Simulation summary

At the PBEsol level, B2 CuSc (wavelength: 555, thickness: 10) shows a yellowness (b*) of 11, a C* of 13, a total solar absorptance of a smooth, flat surface of 41 %, a daylight transmittance at a film thickness of 10 nm of 50 %, a photon-energy span of the hyperbolic band of 0.00 eV and a ΔR between polarizations at 555 nm of 0 points.

According to r²SCAN, Re₂NaO₆ (Fm-3m, No. 225) (wavelength: 633, thickness: 10) has a yellowness (b*) of 80, a C* of 82, a total solar absorptance of a smooth, flat surface of 20 %, a light transmittance τ_v for a 10-nm-thick layer of 92 % and a photon-energy span of the hyperbolic band of 0.00 eV.

According to PBE, ThSbTe (Immm) (wavelength: 633, thickness: 10) has a yellowness (b*) of -2, a C* of 4, a total solar absorptance of a smooth, flat surface of 55 %, a light transmittance τ_v for a 10-nm-thick layer of 26 % and a photon-energy span of the hyperbolic band of 0.90 eV.

According to PBEsol, ThAsSe (P4/nmm, No. 129) (wavelength: 555, thickness: 200) has a yellowness (b*) of -9, a C* of 9, a total solar absorptance of a smooth, flat surface of 51 %, a daylight transmittance at a film thickness of 200 nm of 0.0 %, a photon-energy span of the hyperbolic band of 0.97 eV and a ΔR between polarizations at 555 nm of 13 points.